DFT results

- non-crystalline In–Ga–Zn oxide with [In]:[Ga]:[Zn] = 1:3:6, Zn atom (neighbours O at 1.93, 1.98, 2.01 and 2.33 Å; nearest metal Zn at 2.73 Å; 3.74 Å from the defect) at an O vacancy (charge +1; the missing O was bonded to 2 Ga and 1 Zn; nearest metals Ga at 1.7 Å, Zn at 2.6 Å, Zn at 3.1 Å, Ga at 3.2 Å and Zn at 3.5 Å): DFT-r2SCAN (remark: a learned potential made the glass; this form is never the stable one in HSE06) s contribution to the local spin moment in the PAW sphere 0.003 electrons, p-orbital spin population in the atom's PAW sphere 0.000 electrons, net spin of d character in the atom's projector augmented-wave sphere 0.000 electrons
- a-InGaO (In:Ga = 1:1), O atom (neighbours Ga at 1.89 Å (which has 3 O), Ga at 1.93 Å (5 O), Ga at 1.94 Å (4 O); 3.05 Å from the defect) at an O vacancy (charge +1; the missing O was bonded to 3 Ga; nearest metals Ga at 1.8 Å, Ga at 2.5 Å, Ga at 2.7 Å, In at 3.0 Å and Ga at 3.3 Å): HSE06 on r²SCAN geometries (remark: a learned potential made the glass; it may ionize in a larger cell; this form is never the stable one in HSE06) s contribution to the local spin moment in the PAW sphere 0.008 electrons, p-orbital spin population in the atom's PAW sphere 0.034 electrons
- amorphous In-Ga oxide (In:Ga = 1:5), In atom (neighbours O at 2.12, 2.14, 2.17, 2.24 and 2.45 Å; nearest metal Ga at 3.09 Å; 2.21 Å from the defect) with the most spin in its sphere at an O vacancy (charge +1; the missing O was bonded to 2 In and 2 Ga; nearest metals Ga at 2.1 Å, In at 2.2 Å, In at 2.2 Å, Ga at 2.6 Å and Ga at 3.1 Å): HSE06 on r²SCAN geometries (remark: a learned potential made the glass; this form is never the stable one in HSE06) s contribution to the local spin moment in the PAW sphere 0.073 electrons, p-orbital spin population in the atom's PAW sphere 0.034 electrons, net spin of d character in the atom's projector augmented-wave sphere 0.008 electrons
- amorphous In-Ga-Zn oxide (In:Ga:Zn = 1:2:1), Ga atom (neighbours O at 1.82, 1.82, 1.87 and 1.88 Å; nearest metal Ga at 3.08 Å; 4.44 Å from the defect) at interstitial H (charge 0; as H on metal; nearest metals Zn at 1.9 Å, Ga at 2.7 Å, Ga at 3.0 Å, Ga at 3.2 Å and Zn at 3.4 Å): LAK on r²SCAN geometries (remark: a learned potential made the glass; the structure isn't a minimum in HSE06; this form is never the stable one in HSE06) s contribution to the local spin moment in the PAW sphere 0.001 electrons, p-orbital spin population in the atom's PAW sphere 0.003 electrons, net spin of d character in the atom's projector augmented-wave sphere 0.001 electrons